Calculations on ScMgGa2 (Cmcm) with DFT (r2SCAN) yield an average interband contribution to Im(ε) in the 800–2500 nm range of 28. Calculations on YCoGa3Ge (I4mm) with DFT (r2SCAN) yield an average interband contribution to Im(ε) in the 800–2500 nm range of 36. With r2SCAN+rVV10, we obtain for Y4GaGeTe2 (P2/m) an average interband contribution to Im(ε) in the 800–2500 nm range of 18. With DFT (r2SCAN), we obtain for La2Pt2Au3 (C2/m) an average interband contribution to Im(ε) in the 800–2500 nm range of 28.